Computed values

Crystal & Symmetry & Case & Theory & Minimum plasma energy over polarizations [eV] & ω$_p$,mid/ω$_p$,max (principal values) & Reflectivity at 555 nm [%] & Localised surface plasmon Q factor (−ε$_1$/ε$_2$) for 555 nm light & CIELAB lightness & Redness (a*) \\
\hline
PbZn$_{19}$Sn$_2$S$_{19}$ & P3m1 & wavelength: 555, thickness: 200 & r2SCAN & 0.00 & 1 & 19 & 0.00 & 51 & 4 \\